| compound | symmetry | system | functional | remark | electron effective mass m* [m₀] |
|---|---|---|---|---|---|
| MgCdS10 | C2/m | - | PBE+D3(BJ) | - | 0.69 |
| MnI2 (manganous iodide) | #12 | +1.6% [010] uniaxial strain, lateral dimensions fixed | LDA | doubtful | 1.15 |